Calculated properties

B3LYP-D4/C-PCM with no outer waters gives the aqueous [VO(C3H2O4)(OH)(H2O)2] complex (distorted octahedral, singlet, ligand bound by 2 carboxyl O; ligand, in any protonation state: malonate) a V–O(carboxy) bond length, shortest of 1.867 Å, a longest V–O(carboxyl) bond length of 1.956 Å, a V–O(oxo) bond distance of 1.566 Å, a V–O(hydroxo) bond length of 1.783 Å, a r_min(V–O_water) of 2.104 Å and a longest V–water bond distance of 2.364 Å.